Formula & Space group & Functional & Shear modulus [GPa] & Young's modulus of elasticity [GPa] \\
\hline
orthorhombic Sc$_{5}$Si$_{2}$Te & No. 63 & r2SCAN+rVV10 & 62 & 150 \\
monoclinic Sc$_{3}$Te$_{2}$S$_{2}$ & No. 12 & r2SCAN+rVV10 & 38 & 96 \\
PrPdAl & P-62m & r²SCAN & 35 & 92 \\
orthorhombic Ti$_{3}$AlN & No. 63 & r²SCAN & 111 & 268 \\
monoclinic Ag$_{2}$CuMnO$_{4}$ & No. 10 & r2SCAN+U & 38 & 104 \\
orthorhombic Ba$_{3}$Au$_{2}$Sn$_{3}$ & No. 63 & r²SCAN & 16 & 42 \\
Ti5Sn3 & P63/mcm & r²SCAN & 54 & 140 \\
HoFe6Ga6 & Immm & r²SCAN & 72 & 183 \\
rhombohedral Y$_{2}$GeAs & No. 166 & r2SCAN+rVV10 & 32 & 85 \\
tetragonal LaNbSi$_{3}$ & No. 107 & r²SCAN & 45 & 116 \\
tetragonal AuPb$_{3}$ & No. 121 & r2SCAN+rVV10 & 13 & 36 \\
monoclinic Mo$_{3}$Al$_{8}$ & No. 12 & r²SCAN & 116 & 277 \\
triclinic AgZrF$_{6}$ & No. 2 & r²SCAN & 12 & 28 \\
rhombohedral MgMn(CO$_{3}$)$_{2}$ & No. 148 & r2SCAN+U & 58 & 149 \\
RaAg2MnV2O8 & P-3 & r2SCAN+U & 32 & 85 \\
trigonal Hf$_{2}$CuGa$_{3}$ & No. 156 & r²SCAN & 79 & 197 \\